Simulation summary

At the r2SCAN meta-GGA level, Zn$_{2}$TiGeN$_{4}$(230) in Pc, monoclinic (remark: may be polar) shows a surface energy σ of 1.82 J m-2. At the r2SCAN meta-GGA level, HfTi$_{2}$VCN$_{3}$ in P4/mmm, tetragonal shows an E$_{f}$ of -1.55 eV/atom. At the r2SCAN+rVV10 level, TlAgTe(100) in Pnma, orthorhombic shows a surface energy σ of 0.39 J m-2. According to anisotropic Eliashberg theory in r2SCAN, SrMg2Ag4 in I4/mmm has a r2SCAN superconducting critical temperature from the anisotropic Eliashberg equations with any spin–orbit coupling (SOC) correction applied of 0.0 K. At the r2SCAN meta-GGA level, ScZr$_{4}$Si$_{3}$ in I4/mcm, tetragonal shows an E$_{f}$ of -0.81 eV/atom. At the r2SCAN meta-GGA level, Zn$_{2}$HfSnN$_{4}$ in Pc, monoclinic shows an E$_{f}$ of -0.59 eV/atom. According to r2SCAN+rVV10, a (10$\bar{1}$0) slab of SiClF$_{3}$ (silicon chloride trifluoride) in R3m, rhombohedral has a surface energy σ of 0.09 J m-2. At the r2SCAN meta-GGA level, Na$_{5}$C$_{4}$S$_{2}$ in Immm, orthorhombic shows a crystal density of 1.91 g/cm³, a decomposition energy (negative if stable) of 47 meV per atom, an E$_{coh}$ of 4.45 eV/atom and a DOS at the Fermi level of 0.15 per eV per atom.